Calculations on the (111) surface of La3Sn in Pm-3m with DFT (r2SCAN) yield a WF of 3.11 eV.
With DFT (r2SCAN), we obtain for the (30-2) surface of LaPt2Ge2 in P21/c a WF of 3.98 eV.
With r²SCAN+rVV10, we obtain for the (0001) surface of SrAg in P6₃/mmc, no. 194 a WF of 2.68 eV.
Calculations on the (210) surface of Hf₂Ti₃Si₄ in P4₁2₁2, no. 92 with DFT (r2SCAN) yield a WF of 4.05 eV.
With DFT (r2SCAN), we obtain for the (311̄) surface of Sc₄CN in C2/m, no. 12 a WF of 2.78 eV.
With r²SCAN+D4, we obtain for the (112̄2) surface of BiZr₄Te₃ in P6̄m2, no. 187 a WF of 3.67 eV.
With DFT (r2SCAN), we obtain for the (011̄1) surface of LiSrPd₂As₂ in P3̄m1, no. 164 a WF of 3.44 eV.
Calculations on the (101̄3) surface of GeSiTe₃ in P3̄1m, no. 162 with r²SCAN+rVV10 yield a WF of 4.92 eV.
With r²SCAN+rVV10, we obtain for the (310) surface of Y5Bi4Te in I4/m a WF of 3.56 eV.
With DFT (r2SCAN), we obtain for the (001) surface of Y₂Pd₃Au₄ in Cmcm, no. 63 a WF of 4.60 eV.
Calculations on the (201) surface of Y₂Cu₂Ag in P4/mbm, no. 127 with r²SCAN+rVV10 yield a WF of 3.48 eV.
With DFT (r2SCAN), we obtain for the (211) surface of Ta₄GeB in P4/nbm, no. 125 a WF of 4.46 eV.
With DFT (r2SCAN), we obtain for the (021) surface of Ti₃MoRe₂ in Cmmm, no. 65 a WF of 3.50 eV.
With DFT (r2SCAN), we obtain for the (111) surface of Ni3Al15Ge4 in Im-3m (no spin) a WF of 4.33 eV.
With r²SCAN+rVV10, we obtain for the (111) surface of Sc₂Au₂Sn in P4/mbm, no. 127 a WF of 3.88 eV.
With DFT (r2SCAN), we obtain for the (021) surface of Ca₃Au₃In in Cmcm, no. 63 a WF of 2.85 eV.